r²SCAN gives the (123) facet of beryllium cadmium tin phosphide (BeCdSn2P4) [I-4] (remark: may be polar) a specific surface energy of 0.87 J/m2.